First-principles data

* cubic Mo (Im-3m, No. 229), vacancy: RPBE (remark: the same calculation in r2SCAN missed its lab check on diffusion in compounds, but not in pure metals) defect formation energy 2.79 eV
* non-crystalline InGaZnO4 formed by cooling at 270 kelvin per picosecond, O atom (bonded to 2 Ga and 1 Zn; 3.99 Å from the defect) at interstitial H (charge +1; as a hydroxyl; nearest metals Ga at 2.3 Å, Ga at 2.5 Å, In at 3.2 Å, Ga at 3.4 Å and In at 3.5 Å): r2SCAN (remark: such values missed their lab check; a learned potential made the glass; includes a lasting rearrangement of the glass) electric quadrupole coupling constant C_Q of the O-17 nucleus 6.09 MHz, quadrupolar asymmetry parameter ηQ 0.64
* Si(100)-2×1:Cl, with a single Cl on every dimer atom, SiCl4 adsorbed, 1.18 nm² cell: optB88-vdW//r2SCAN+rVV10 (remark: not checked against measurements) non-dissociative adsorption energy (negative if bound) -0.38 eV
* AlTi4N3 (P63/mmc), r2SCAN structure: r2SCAN + Boltzmann transport with a constant mean free path (remark: this method missed its lab check; the bands' parts of the mean Hall coefficient nearly cancel, so unequal scattering could change even its sign) 295 K Hall concentration (unsigned, from the mean Hall coefficient) 1.72 ×10²² cm⁻³, Hall mobility per nm of mean free path at 295 K 0.685 cm²/Vs
* aqueous-phase [NiCl3(H2O)3], octahedral, doublet: ωB97M-V/SMD//B3LYP-D4 with no outer waters (remark: spin-contaminated) HOMO eigenvalue -9.781 eV, E(LUMO) (may correspond to a diffuse state) -3.431 eV, implicit-solvent free energy of solvation -102.9 kJ/mol, μ 8.54 D
* clean Ge(100)-p(2×2) with buckled dimers, reacted ClF3 (split into Cl (on Ge) and 3 × F (on Ge)), coverage 0.78 per nm²: r2SCAN on r2SCAN+rVV10 geometries (remark: other products may be lower) adsorbate-induced vacuum level shift relative to the adsorbate-free surface 1.09 eV
* reaction Ta(CO)* → Ta* + CO* on N-terminated ε-TaN(10-11): harmonic transition-state theory on RPBE//rev-vdW-DF2 (remark: a lower minimum than the products' lies just after the saddle) log10(k_rev/s⁻¹) at 300 °C, per site at unit coverages 13.1
* amorphous Si40C44H60 (SiC:H, [H] = 42 at.%), reaction Si-CH3 + HCl → Si-Cl + CH4 of one molecule with one Si-CH3 bond, at one 1.89 Å bond picked for a low product, with the attacked Si bonded to 4 C, and the leaving C to 3 H and 1 Si at angles of 104°, 109° and 122° to the bond: r2SCAN+rVV10 (remark: this method missed its lab check on reaction energies; the glass is a bond-switching model) overall reaction energy from the separated molecule and glass to the reacted glass and gaseous by-product (negative if exothermic) -1.36 eV
* Lu-doped wurtzite AlN with Lu on 8.33% of cation sites, (0001) film at -3% biaxial strain, one quasi-random Al44Lu4N48 cell: r2SCAN+rVV10 (remark: not checked against measurements) static dielectric constant in the c-plane, strain-clamped 7.84, κ33 (static, fixed strain) 9.24
* wurtzite-phase Al0.67Sc0.33N(0001) layer between two platinum (111) contacts held at the same potential, 8 cation planes thick, ordered alloy with zigzag chains of the rarer cation, fcc Pt strained to fit the film, abrupt single-domain model, with 2/3 N added for each outermost cation at its top interface, polarized toward the top interface, at the interface that the polarization points away from: r2SCAN+rVV10 (remark: not checked against measurements) height of the first electrode layer above the film's outermost cations 2.57 Å, buckling of the first electrode layer 0.38 Å, net charge of the nearer electrode half by Bader partitioning, normalised to interface area 0.55 e/nm², average Bader charge of the film's outermost N atoms -1.82 e, height of the film's outermost N atom relative to its last cation plane 0.51 Å
* amorphous SiOCN containing 11 atomic percent hydrogen (modeled as Si40O40N18C10H14), reaction Si-O + HF → Si-F + H-O of one molecule with one Si-O bond, lowest found in a search over such bonds: rev-vdW-DF2 on r2SCAN+rVV10 geometries (remark: barely checked against measurements; the glass is a bond-switching model; probably about 0.2 eV too low, to judge by coupled cluster on molecules) transition-state energy relative to the gas-phase molecule and pristine glass 0.13 eV
* single gas-phase pair of neutral H and Ar atoms, lowest electronic state found, spin-unrestricted: scalar-relativistic r2SCAN expectation value of the total spin-squared operator S² at r = 0.25 Å 0.75, expectation value of the total spin-squared operator S² at r = 0.3 Å 0.75, expectation value of the total spin-squared operator S² at r = 0.35 Å 0.75, expectation value of the total spin-squared operator S² at r = 0.4 Å 0.75, expectation value of the total spin-squared operator S² at r = 0.45 Å 0.75, expectation value of the total spin-squared operator S² at r = 0.5 Å 0.75
* tetragonal NbSiAs (P4/nmm, No. 129), r2SCAN structure: LAK ρ₀λ product along a (constant mean free path approximation) 42.7 ×10⁻¹⁶ Ω m², ρ₀λ product along c (constant mean free path approximation) 50.3 ×10⁻¹⁶ Ω m², resistivity-mean free path product ρλ in the constant-λ approximation (from the orientationally averaged conductivity) 45.0 ×10⁻¹⁶ Ω m²
* gaseous FSO3H⁺, doublet, cation of: fluorosulfonic acid: ωB97X-D3(BJ) Hirshfeld charge q(F) 0.08 e, Hirshfeld charge q(S) 0.72 e, Hirshfeld fragment charge q(OH) 0.24 e, Hirshfeld charge on each O atom that bears no H -0.02 e, Hirshfeld spin population on the F atom 0.00, Hirshfeld spin population on the S atom 0.01
* ZnTe, La dopant on a Zn site: HSE06 (remark: this charge state isn't settled) nearest-neighbour La–Te distance, charge state +1 2.99 Å, magnitude of the La displacement from its lattice site for defect charge +1 1.55 Å, nearest-neighbour La–Zn distance, charge state 0 2.97 Å, magnitude of the La displacement from its lattice site for defect charge 0 2.04 Å, nearest-neighbour La–Zn distance, charge state -1 2.94 Å, magnitude of the La displacement from its lattice site for defect charge -1 1.20 Å
* single gas-phase pair of neutral Ne and Si atoms, lowest electronic state found: scalar-relativistic r2SCAN HOMO eigenvalue at an interatomic distance of 1.4 Å -4.18 eV, HOMO eigenvalue at an interatomic distance of 1.5 Å -4.26 eV, HOMO eigenvalue at an interatomic distance of 1.6 Å -4.33 eV, HOMO eigenvalue at an interatomic distance of 1.8 Å -4.46 eV, HOMO eigenvalue at an interatomic distance of 2 Å -4.58 eV, HOMO eigenvalue at an interatomic distance of 2.2 Å -4.67 eV